Simulation summary

When Zr4TiGa (P4/mmm) is calculated with r2SCAN+rVV10+SOC, the electronic DOS in a window of about ±0.4 eV centered on the Fermi energy is 1.142 states/eV per atom. When ScSnTe (P4/nmm) ((001) in-plane biaxial strain of -1%) is calculated with GGA-PBEsol, the ε⊥ (normal to the (001) plane) is 0.597 %. We ran WC on Na₂LiInI₄ (I4/mmm) (remark: without LO-TO splitting) and found that its top zone-centre optical mode is 259 1/cm. When ordered Hf₀.₅Zr₀.₅Al₂ (F-43m) is calculated with PET-MAD-S 1.6 (machine-learned potential), the arithmetic mean of the Voigt and Reuss shear moduli is 97.87 GPa, the E_VRH is 229.3 GPa, the elastic constant C11 is 257.8 GPa, the elastic constant C12 is 45.71 GPa, the elastic constant C44 is 92.75 GPa and the Poisson's ratio (Voigt–Reuss–Hill average) is 0.172. When Ba₂AgAsO₆ (I4/m) (in the unit cell of Ba₂AgSbO₆) is calculated with r2SCAN+rVV10, the computed E_gap is 0.7 eV. When SrYAl₂Ga₂ (Imm2) is calculated with r2SCAN meta-GGA, the computed E_gap is 0.0 eV. We ran HSE06 hybrid DFT on MoIr₅ (Cmmm) and found that its V/N is 14 Å³ per atom. When δ-AuSn is calculated with GAM, the min. optical phonon freq. at Γ (imag. as negative) is 49.04 1/cm. We ran GW (G0W0 from PBE) on Na₂MgHgF₆ (R3) (under uniaxial strain of +1% in the [1-100] direction) and found that its computed E_gap is 6.0 eV. We ran r2SCAN meta-GGA on V₄CuZn (P4/mmm) and found that its min. optical phonon freq. at Γ (imag. as negative) is 83.06 1/cm. When BaCu₂GeSe₄ (I222) ((001) in-plane biaxial strain of +0.75%) is calculated with r2SCAN meta-GGA, the longest Ge–X distance (X = first-shell neighbor) is 2.384 angstrom and the ε⊥ (normal to the (001) plane) is -0.621 %. When GdSc₄ (I4/mmm) is calculated with GGA-PBEsol (remark: not the ground state), the compression modulus is 50 GPa.